crystal	space group	system	theory	compression modulus [GPa]
Ti4IrAl5	P4/mmm, #123	-	MACE-MPA-0 (machine-learned potential)	135
Rb2O	R-3m, #166	-	PBEsol	5
InAlPBi	P3m1	on the lattice of InAlPSb	PBEsol	64
ZrWSe4	P2/m, #10	-	r2SCAN+rVV10	40